Simulation summary

Compound, Case, Method, Remark, "Segregation energy averaged over the solute atoms (from the most favourable site in bulk NiAl, negative for binding) [eV]"
C at the asymmetric 52.2° grain boundary (3 -4 0)/(2 -11 10) (Σ75) in CsCl-type NiAl, "lowest arrangement found, 1.63 solute atoms per nm²", PBEsol, not checked against measurements; the solute changed the boundary's structure, -1.90